Simulation summary

We ran DFT (PBEsol) on Al0.75Sc0.25N:As (wurtzite, 8.33% of anion sites substituted) (stress-free, Al36Sc12N44As4 SQS supercell, one configuration, monodomain) (remark: not checked against measurements) and found that its piezoelectric stress coefficient e33 is 2.41 C/m2, its piezoelectric stress coefficient e31 is -0.63 C/m2, its piezoelectric stress coefficient e15 is -0.23 C/m2 and its effective piezoelectric stress coefficient e31,f of a clamped film is -1.81 C/m2.

We ran DFT (r2SCAN) on a titanium atom occupying an aluminum lattice site in Al3YN4 (Cm) (atomically ordered alloy, substitution at the 2a Wyckoff site, 4 neighbouring N atoms, average site–N distance 1.95 Å) and found that its no. of unpaired electrons for defect charge +1 is 0.0 and its no. of unpaired electrons for defect charge 0 is 1.